Simulation summary

Formula  Symmetry  Method  Result
PdKRbCl$_{4}$  Pmmm, #47  r2SCAN+rVV10 shifted to the HSE06 gap  static index of refraction (electronic only) 1.71; high-frequency dielectric constant ε$_{∞}$ 2.94; refractive index at a wavelength of 589 nm 1.75; long-wavelength refractive-index anisotropy 0.194; optical anisotropy Δn (589 nm) 0.224; Abbe's number 26
Mo$_{2}$Ti$_{4}$C$_{3}$Sb$_{3}$  C2/c, #15  r2SCAN  density of states at the Fermi energy 0.45 per eV per atom
lanthanum fluorocarbonate (La(CO$_{3}$)F)  P$\bar{6}$2m, #189  r2SCAN  mean atoms-in-molecules (AIM) charge on La 2.36 e; mean atoms-in-molecules (AIM) charge on C 2.38 e; mean atoms-in-molecules (AIM) charge on O -1.32 e; mean atoms-in-molecules (AIM) charge on F -0.79 e
Li2AgYBr6  C2  r2SCAN+rVV10  number of electrons in occupied 4d states per Ag atom 9.9; occupied Ag 4d band center relative to the valence band maximum -1.88 eV; number of electrons in occupied 4d states per Y atom 1.7; number of electrons in occupied 4p states per Br atom 5.5; occupied Br 4p band center relative to the valence band maximum -2.02 eV